Within r2SCAN, CoNiV4Se8 [No. 2] is found to have a mean distance from Co to its 6 nearest neighbours of 2.452 Å.